Computed values

Mg2CdHg3O6 (space group R3), +2% biaxial strain in the (0001) plane | PBE+D4 (remark: doubtful: it includes the strain energy of another functional's geometry) | total energy per atom referenced to zero strain: 1.272 meV atom⁻¹
HgZn4S3Se2 (space group Cm), +2% biaxial strain in the (0001) plane, other dimensions held | PET-MAD-S 1.6 (machine-learned potential) | total energy per atom referenced to zero strain: 7.691 meV atom⁻¹ | average in-plane normal stress (+ tensile, − compressive): 2.675 GPa
Na2PtH4 (space group I4/mmm), -1.5% biaxial strain in the (100) plane | PET-OMAD-S (machine-learned potential) | total energy per atom referenced to zero strain: 0.937 meV atom⁻¹ | average in-plane normal stress (+ tensile, − compressive): -0.816 GPa
ZrNb2MoN4 (space group P2/m), -0.8% uniaxial strain along [010] | MACE-MPA-0 (machine-learned potential) | total energy per atom referenced to zero strain: 0.869 meV atom⁻¹ | uniaxial stress (+ tensile, − compressive): -3.138 GPa
ordered Sn0.5Si0.5O2 (space group Pmn2_1), -0.75% biaxial strain in the (100) plane | rigid-ion Morse (force field) | total energy per atom referenced to zero strain: 1.661 meV atom⁻¹ | average in-plane normal stress (+ tensile, − compressive): -3.540 GPa
Cs2SnGeBr6 (space group P4/m), +2.4% biaxial strain in the (100) plane | SevenNet-l3i5 (machine-learned potential) | total energy per atom referenced to zero strain: 4.578 meV atom⁻¹ | average in-plane normal stress (+ tensile, − compressive): 0.766 GPa
Si5C3 (space group P-43m), +1.5% biaxial strain in the (001) plane | PBE | total energy per atom referenced to zero strain: 4.867 meV atom⁻¹ | average in-plane normal stress (+ tensile, − compressive): 4.385 GPa
PbAlS2F (space group P4/mmm), +2.25% shear strain between [001] and [100] | PBE+D3 | total energy per atom referenced to zero strain: 1.519 meV atom⁻¹ | τ_shear: 1.217 GPa
ordered W0.5Mo0.5Si2 (space group P2), -3% biaxial strain in the (001) plane | revPBE (remark: doubtful: it includes the strain energy of another functional's geometry) | total energy per atom referenced to zero strain: 60.15 meV atom⁻¹
alpha-lead monoxide (space group P4/nmm), -1.5% biaxial strain in the (001) plane, other dimensions held | LDA | total energy per atom referenced to zero strain: 4.592 meV atom⁻¹ | average in-plane normal stress (+ tensile, − compressive): -2.709 GPa
La4LuSc3O12 (space group P-1), +4.5% shear strain between [010] and [100] | r²SCAN | total energy per atom referenced to zero strain: 7.043 meV atom⁻¹ | τ_shear: 3.652 GPa
BaCd2P2 (space group P-3m1), -1.6% biaxial strain in the (0001) plane | PBE | total energy per atom referenced to zero strain: 4.840 meV atom⁻¹ | average in-plane normal stress (+ tensile, − compressive): -1.891 GPa
BaSrTi2O6 (space group R3m), +1.5% biaxial strain in the (0001) plane | PBEsol | total energy per atom referenced to zero strain: 5.505 meV atom⁻¹ | average in-plane normal stress (+ tensile, − compressive): 4.875 GPa
Sn4P3 (tetratin triphosphide) (space group R-3m), +1.5% uniaxial strain along [11-20], other dimensions held | MACE-MPA-0 (machine-learned potential) | total energy per atom referenced to zero strain: 1.284 meV atom⁻¹ | uniaxial stress (+ tensile, − compressive): 1.138 GPa
In4GaAs3Sb2 (space group Cm), +0.8% biaxial strain in the (010) plane | PBEsol | total energy per atom referenced to zero strain: 1.142 meV atom⁻¹ | average in-plane normal stress (+ tensile, − compressive): 0.799 GPa
ordered Sn2.25Si0.75O4 (space group C222), +3% biaxial strain in the (001) plane, other dimensions held | r²SCAN | total energy per atom referenced to zero strain: 15.15 meV atom⁻¹ | average in-plane normal stress (+ tensile, − compressive): 4.941 GPa
In3P2As (space group P3m1), +0.75% biaxial strain in the (0001) plane | GFN1-xTB (tight binding) | total energy per atom referenced to zero strain: 1.004 meV atom⁻¹ | average in-plane normal stress (+ tensile, − compressive): 0.791 GPa
Si2CGe (space group P-4m2), +2% biaxial strain in the (001) plane, other dimensions held | PET-OMAD-S (machine-learned potential) | total energy per atom referenced to zero strain: 9.437 meV atom⁻¹ | average in-plane normal stress (+ tensile, − compressive): 4.828 GPa
Fe3C (iron carbide) (space group Pnma), -1.5% biaxial strain in the (100) plane | MACE-MPA-0 (machine-learned potential) | total energy per atom referenced to zero strain: 4.550 meV atom⁻¹ | average in-plane normal stress (+ tensile, − compressive): -4.996 GPa
In4Ga4S3Se5 (space group P3m1), +6.75% shear strain between [1-100] and [0001] | PET-OMat-S+D3(BJ) (machine-learned potential) (remark: doubtful) | total energy per atom referenced to zero strain: -0.309 meV atom⁻¹ | τ_shear: -0.021 GPa
rhombohedral perovskite lanthanum gallate, -0.75% biaxial strain in the (0001) plane | MACE-MPA-0 (machine-learned potential) | total energy per atom referenced to zero strain: 1.528 meV atom⁻¹ | average in-plane normal stress (+ tensile, − compressive): -2.718 GPa
W5S6Se4 (space group Cm), -2.4% biaxial strain in the (001) plane, other dimensions held | PET-OMat-S+D3(BJ) (machine-learned potential) | total energy per atom referenced to zero strain: 12.01 meV atom⁻¹ | average in-plane normal stress (+ tensile, − compressive): -4.675 GPa
TaVN2 (space group Imm2), -1.5% uniaxial strain along [010] | PET-OMAD-S (machine-learned potential) | total energy per atom referenced to zero strain: 4.558 meV atom⁻¹ | uniaxial stress (+ tensile, − compressive): -10.35 GPa
cubic titanium monocarbide, +1% uniaxial strain along [001] | GFN1-xTB (tight binding) | total energy per atom referenced to zero strain: 1.113 meV atom⁻¹ | uniaxial stress (+ tensile, − compressive): 3.445 GPa
orthorhombic CaHfO3 (space group Pnma), +1% biaxial strain in the (100) plane | PBE (remark: doubtful: it includes the strain energy of another functional's geometry) | total energy per atom referenced to zero strain: -7.252 meV atom⁻¹
HfSnO4 (space group Cmmm), +1.5% shear strain between [010] and [001] | PET-OMat-S (machine-learned potential) | total energy per atom referenced to zero strain: 0.797 meV atom⁻¹ | τ_shear: 1.333 GPa
Cu6In3Al2GaO12 (space group P-31m), +2% biaxial strain in the (0001) plane, other dimensions held | PBE | total energy per atom referenced to zero strain: 6.157 meV atom⁻¹
erniggliite (Tl2As2SnS6), -2.4% biaxial strain in the (0001) plane | PET-OMAD-S (machine-learned potential) | total energy per atom referenced to zero strain: 8.168 meV atom⁻¹ | average in-plane normal stress (+ tensile, − compressive): -2.086 GPa
Sr6GaN5 (space group P6_3/mcm), +3% biaxial strain in the (0001) plane, other dimensions held | SevenNet-l3i5+D3(BJ) (machine-learned potential) | total energy per atom referenced to zero strain: 16.40 meV atom⁻¹ | average in-plane normal stress (+ tensile, − compressive): 4.035 GPa
ordered Ge0.5Si0.5O2 (space group I-4), +1.5% biaxial strain in the (110) plane | PBE | total energy per atom referenced to zero strain: 1.351 meV atom⁻¹ | average in-plane normal stress (+ tensile, − compressive): 1.069 GPa
rock-salt silver(I) chloride, +1.12% shear strain between [110] and [001] | r²SCAN | total energy per atom referenced to zero strain: 0.050 meV atom⁻¹ | τ_shear: 0.060 GPa
monoclinic sodium hydroxide, +1.5% biaxial strain in the (010) plane | CHGNet 0.3.0 (machine-learned potential) (remark: doubtful) | total energy per atom referenced to zero strain: 0.633 meV atom⁻¹ | average in-plane normal stress (+ tensile, − compressive): 0.540 GPa